{"compound": "MgCd3SeTe3", "space_group": "R3m", "system": "+2.4% shear strain between [11-20] and [0001]", "method": "HSE06", "theoretical smallest direct gap [eV]": 1.629, "energy relative to the unstrained cell [meV/atom]": 0.780, "shear stress [GPa]": 0.314}
{"compound": "Y6WO12", "space_group": "R-3, rhombohedral", "system": "under uniaxial strain of +1.2% in the [0001] direction", "method": "HSE06", "theoretical smallest direct gap [eV]": 4.787, "energy relative to the unstrained cell [meV/atom]": 1.273, "uniaxial stress, positive in tension [GPa]": 2.497}
{"compound": "Cs2HgClBr3", "space_group": "Immm, orthorhombic", "system": "biaxially strained by +0.5% in the (100) plane", "method": "HSE06", "theoretical smallest direct gap [eV]": 3.100}
{"compound": "Ca4N2ClI", "space_group": "P-6m2, hexagonal", "method": "evGW@r2SCAN", "theoretical smallest direct gap [eV]": 4.203}
{"compound": "TiNBr", "space_group": "R-3m, rhombohedral", "system": "under uniaxial strain of -2% in the [11-20] direction", "method": "HSE06+D3(BJ)", "theoretical smallest direct gap [eV]": 2.201, "energy relative to the unstrained cell [meV/atom]": 3.113, "uniaxial stress, positive in tension [GPa]": -3.293}
{"compound": "SbSI", "space_group": "P3m1", "method": "rev-vdW-DF2", "theoretical smallest direct gap [eV]": 1.481, "experimental value": "SbSI (phase not stated): smallest direct gap = 2.03 eV (thermoabsorption)"}
{"compound": "KBr2", "space_group": "R-3m, rhombohedral", "method": "DD-r2SCANH", "theoretical smallest direct gap [eV]": 3.982}
{"compound": "TiSi2C3", "space_group": "P3m1, trigonal", "system": "under uniaxial strain of -2% in the [0001] direction", "method": "HSE06", "theoretical smallest direct gap [eV]": 2.146}